* Lu8Te (space group P-62m), -3% uniaxial strain along [11-20]: r2SCAN+SOC calculated bandgap 0.00 eV